Relaxed structures from a DFT study of these cases:
- MoCl5 adsorbed on 4H-SiC(0001), with one H on each top Si atom
- the reaction Si-H* + MoCl5 → Si-Cl* + MoHCl4 on 4H-SiC(0001), with one H on each top Si atom
- the reaction Si-H* + MoCl5 → Si-MoCl4* + HCl on 4H-SiC(0001), with one H on each top Si atom

They can include metastable forms and reference structures, such as a clean host or a free molecule. Learned potentials proposed many of the starting structures, and made any amorphous part.

A slab (C48Cl5H24MoSi48, net moment 1 μB), relaxed in r2SCAN+rVV10 with the first 36 atoms held:
126
Lattice="10.6518 0 0 -5.3259 9.2248 0 0 0 30" pbc="T T F"
H 0 0 6
H 5.326 0 6
H 2.663 1.537 6
H 7.989 1.537 6
H 0 3.075 6
H 5.326 3.075 6
H -2.663 4.612 6
H 2.663 4.612 6
H 0 6.15 6
H 5.326 6.15 6
H -2.663 7.687 6
H 2.663 7.687 6
C 0 0 7.098
C 5.326 0 7.098
C 2.663 1.537 7.098
C 7.989 1.537 7.098
C 0 3.075 7.098
C 5.326 3.075 7.098
C -2.663 4.612 7.098
C 2.663 4.612 7.098
C 0 6.15 7.098
C 5.326 6.15 7.098
C -2.663 7.687 7.098
C 2.663 7.687 7.098
Si 3.551 0 7.729
Si 8.877 0 7.729
Si 0.888 1.537 7.729
Si 6.214 1.537 7.729
Si -1.775 3.075 7.729
Si 3.551 3.075 7.729
Si 0.888 4.612 7.729
Si 6.213 4.612 7.729
Si -1.775 6.15 7.729
Si 3.551 6.15 7.729
Si -4.438 7.687 7.729
Si 0.888 7.687 7.729
C 3.551 0 9.617
C 8.877 0 9.616
C 0.888 1.538 9.616
C 6.214 1.537 9.616
C -1.775 3.075 9.616
C 3.551 3.075 9.616
C 0.887 4.612 9.617
C 6.214 4.612 9.616
C -1.776 6.15 9.616
C 3.551 6.15 9.616
C -4.438 7.688 9.616
C 0.888 7.687 9.616
Si 0 0 10.245
Si 5.326 0 10.246
Si 2.663 1.537 10.246
Si 7.989 1.537 10.246
Si 0 3.075 10.246
Si 5.326 3.074 10.245
Si -2.663 4.612 10.246
Si 2.663 4.612 10.245
Si 0 6.15 10.245
Si 5.326 6.15 10.245
Si -2.663 7.688 10.246
Si 2.663 7.688 10.245
C 0 0 12.129
C 5.326 0 12.129
C 2.663 1.537 12.128
C 7.989 1.537 12.129
C 0 3.075 12.129
C 5.326 3.074 12.127
C -2.663 4.612 12.129
C 2.663 4.612 12.127
C -0.001 6.15 12.129
C 5.326 6.15 12.127
C -2.663 7.687 12.129
C 2.663 7.688 12.128
Si 1.775 0 12.764
Si 7.101 0 12.764
Si -0.888 1.538 12.765
Si 4.438 1.538 12.764
Si 1.775 3.074 12.763
Si 7.101 3.075 12.764
Si -0.888 4.612 12.764
Si 4.439 4.612 12.759
Si -3.55 6.15 12.763
Si 1.775 6.15 12.762
Si -0.888 7.687 12.764
Si 4.438 7.688 12.762
C 4.439 4.612 14.649
C 1.775 0 14.655
C 7.101 0 14.656
C -0.887 1.538 14.657
C 4.438 1.537 14.655
C 1.775 3.075 14.655
C 7.101 3.074 14.656
C -0.888 4.612 14.657
C -3.55 6.15 14.654
C 1.775 6.15 14.653
C -0.888 7.687 14.656
C 4.438 7.688 14.653
Si 0 -0.001 15.273
Si 5.326 0 15.274
Si 2.663 1.537 15.273
Si 7.989 1.537 15.274
Si 0.001 3.075 15.275
Si 5.325 3.075 15.271
Si -2.664 4.612 15.273
Si 2.665 4.613 15.264
Si 0 6.15 15.273
Si 5.325 6.149 15.265
Si -2.663 7.687 15.273
Si 2.663 7.687 15.272
H 5.325 0.001 16.765
H 2.662 1.535 16.763
H 7.99 1.537 16.765
H 0.006 3.077 16.767
H 5.321 3.078 16.762
H 2.671 4.616 16.752
H 7.985 4.613 16.764
H 5.322 6.147 16.753
H 0.001 6.15 16.764
H -2.667 7.685 16.764
H 2.663 7.684 16.762
H 5.326 9.221 16.763
Cl 3.327 3.244 19.38
Cl 5.998 4.793 19.383
Cl 1.779 5.919 19.351
Cl 4.451 7.467 19.362
Mo 3.885 5.359 20.023
Cl 3.873 5.366 22.21
